Calculated properties

PW91 run on C1 Cr1 N1 Ti1 (P4/mmm, no. 123), uniaxially strained by -2% along [100] (remark: not the ground state) finished: magnetic moment = 0.5 μB per atom
PBE run on Mo1 Re1 S4 (P-6m2, no. 187) finished: magnetic moment = 0.1 μB per atom
r²SCAN run on inverse trirutile Cr2WO6 (P42/mnm, no. 136), ↑↓↑↓ spin stacking of (100) planes finished: magnetic moment = 0.0 μB per atom
PBEsol run on Pt1 Te4 V1 (P2/m, no. 10), at p = 6 GPa finished: magnetic moment = 0.3 μB per atom